Computed values

a-SiO2 with a surface OH coverage of 4.1 per nm², reaction [C2H3O2]* + WCl5 → Cl* + [C2H3O2]WCl4 at a full inhibitor layer of acetic acid (bound by AcOH + OH* → C2H3O2* + H2O; 3.4 per nm²), 1.45 nm² supercell, gas pressure 10 Pa by transition-state theory on rev-vdW-DF2//r²SCAN+rVV10 (remark: not checked against measurements; one patch of a glass that a learned potential made; the slab has a lower form; with estimated vibrations) → Arrhenius activation energy of desorption of the gaseous product (400 °C) 0.67 eV, log10 of the rate constant of desorption of the gaseous product in s⁻¹ (400 °C) 13.0